First-principles data

At the r²SCAN level, AlRh4Mg2Si (space group P4/mmm, No. 123) shows a spectral width of the hyperbolic regime of 0.00 eV and an average interband ε₂ between 800 and 2500 nm of 21. According to r²SCAN, ZnPd2Y (space group P63/mmc, No. 194) has a spectral width of the hyperbolic regime of 0.00 eV and an average interband ε₂ between 800 and 2500 nm of 40. At the r²SCAN level, Au2Pt (space group R-3m, No. 166) shows a spectral width of the hyperbolic regime of 0.00 eV and an average interband ε₂ between 800 and 2500 nm of 29. According to r²SCAN, Ir4Sr2GeSb3 (space group P-4m2, No. 115) has a spectral width of the hyperbolic regime of 0.00 eV and an average interband ε₂ between 800 and 2500 nm of 38. At the r²SCAN level, ZnNiLaCa (space group Amm2, No. 38) shows a spectral width of the hyperbolic regime of 0.00 eV and an average interband ε₂ between 800 and 2500 nm of 47. According to r²SCAN, Sc2NiGa8 (space group P4/mmm) has a spectral width of the hyperbolic regime of 0.00 eV and an average interband ε₂ between 800 and 2500 nm of 37. At the r²SCAN level, In3AgBa (space group I4mm, No. 107) shows a spectral width of the hyperbolic regime of 0.00 eV and an average interband ε₂ between 800 and 2500 nm of 26. According to r²SCAN, Ga2Zn5La5 (space group C2/m, No. 12) has a spectral width of the hyperbolic regime of 0.00 eV and an average interband ε₂ between 800 and 2500 nm of 39. According to r²SCAN, Mo4W2Nb3 (space group P-3m1, No. 164) has a spectral width of the hyperbolic regime of 0.00 eV and an average interband ε₂ between 800 and 2500 nm of 43. At the r²SCAN level, In2Ga9Al (space group P4/mmm) shows a spectral width of the hyperbolic regime of 0.00 eV and an average interband ε₂ between 800 and 2500 nm of 107. At the r²SCAN level, Ti5P3O (space group P63/mcm, No. 193) shows a spectral width of the hyperbolic regime of 0.00 eV and an average interband ε₂ between 800 and 2500 nm of 48. At the r²SCAN level, Ga3Au2Ag2 (space group C2/m, No. 12) shows a spectral width of the hyperbolic regime of 0.00 eV and an average interband ε₂ between 800 and 2500 nm of 50. According to r²SCAN, InAuCu3 (space group Imma, No. 74) has a spectral width of the hyperbolic regime of 0.00 eV and an average interband ε₂ between 800 and 2500 nm of 34. At the r²SCAN level, Mg5Ag4 (space group I4/mmm) shows a spectral width of the hyperbolic regime of 0.00 eV and an average interband ε₂ between 800 and 2500 nm of 22. At the r²SCAN+rVV10 level, Sn3SbTe2 (space group Immm, No. 71) shows a spectral width of the hyperbolic regime of 0.13 eV and an average interband ε₂ between 800 and 2500 nm of 41. According to r²SCAN, In4PdNi (space group I4/mcm, No. 140) has a spectral width of the hyperbolic regime of 0.00 eV and an average interband ε₂ between 800 and 2500 nm of 39. According to r²SCAN, La2Cu7Al3 (space group P2/m) has a spectral width of the hyperbolic regime of 0.00 eV and an average interband ε₂ between 800 and 2500 nm of 44. According to r²SCAN, PdAuGa2 (space group C2/m) has a spectral width of the hyperbolic regime of 0.28 eV and an average interband ε₂ between 800 and 2500 nm of 20. According to r²SCAN, Cu2MgY2 (space group Cmmm, No. 65) has a spectral width of the hyperbolic regime of 0.00 eV and an average interband ε₂ between 800 and 2500 nm of 40. At the r²SCAN level, LaMg4 (space group Immm) shows a spectral width of the hyperbolic regime of 0.00 eV and an average interband ε₂ between 800 and 2500 nm of 51. At the r²SCAN level, RuMg3La (space group P21/m, No. 11) shows a spectral width of the hyperbolic regime of 0.00 eV and an average interband ε₂ between 800 and 2500 nm of 46. According to r²SCAN, dinickel germanide (Ni2Ge) (space group P4/nmm, No. 129) has a spectral width of the hyperbolic regime of 0.00 eV and an average interband ε₂ between 800 and 2500 nm of 52. According to r²SCAN, ZnPdMg (space group Cmcm, No. 63) has a spectral width of the hyperbolic regime of 0.00 eV and an average interband ε₂ between 800 and 2500 nm of 44. According to r²SCAN, Ti2ZrSi (space group Cmcm, No. 63) has a spectral width of the hyperbolic regime of 0.00 eV and an average interband ε₂ between 800 and 2500 nm of 32.